Calculated properties

rVV10+U predicts that SrNiZnAl$_{2}$ (I4mm) has a V/N of 20 Å³/atom.